Calculated properties

According to r2SCAN+rVV10, antimonene on WSe2 has an areal binding energy of 13.8 meV/Å², a van der Waals gap of 3.71 Å and an interface dipole of 0.00328 eV.
At the r2SCAN+rVV10 level, 1L-SrFI/1L-MoS2 shows an areal binding energy of 12.1 meV/Å², a van der Waals gap of 3.66 Å and an interface dipole of -0.0748 eV.
At the r2SCAN+rVV10 level, WSi2N4 on ZrS2 (remark: unreliable, as it has next to no gap) shows an areal binding energy of 16.8 meV/Å², a van der Waals gap of 3.30 Å and an interface dipole of -0.115 eV.
According to r2SCAN+rVV10, 1L-WTeSe/1L-MoTeS has an areal binding energy of 17.8 meV/Å², a van der Waals gap of 3.40 Å and an interface dipole of -0.113 eV.
According to r2SCAN+rVV10, Mo0.5W0.5Se2 on WSeS has an areal binding energy of 17.5 meV/Å², a van der Waals gap of 3.47 Å and an interface dipole of -0.0279 eV.
According to r2SCAN+rVV10, 1L-MoSTe/1L-MoTe2 has an areal binding energy of 17.4 meV/Å², a van der Waals gap of 3.94 Å and an interface dipole of -0.0551 eV.
At the r2SCAN+rVV10 level, 1L-BN/1L-PtSe2 shows an areal binding energy of 15.5 meV/Å², a van der Waals gap of 3.49 Å and an interface dipole of -0.198 eV.
According to r2SCAN+rVV10, 1L-GaS/1L-W0.25Mo0.75Se2 has an areal binding energy of 14.7 meV/Å², a van der Waals gap of 3.52 Å and an interface dipole of -0.0345 eV.
At the r2SCAN+rVV10 level, 1L-YOBr/1L-W0.5Mo0.5Te2 shows an areal binding energy of 12.9 meV/Å², a van der Waals gap of 3.74 Å and an interface dipole of -0.0733 eV.
According to r2SCAN+rVV10, 1L-PtSSe/1L-MoSe2 has an areal binding energy of 16.1 meV/Å², a van der Waals gap of 3.52 Å and an interface dipole of 0.0438 eV.
At the r2SCAN+rVV10 level, 1L-PbFI/1L-MoTeS shows an areal binding energy of 13.0 meV/Å², a van der Waals gap of 3.59 Å and an interface dipole of -0.126 eV.
According to r2SCAN+rVV10, 1L-W0.25Mo0.75Se2/1L-HfS2 has an areal binding energy of 15.6 meV/Å², a van der Waals gap of 3.44 Å and an interface dipole of -0.0513 eV.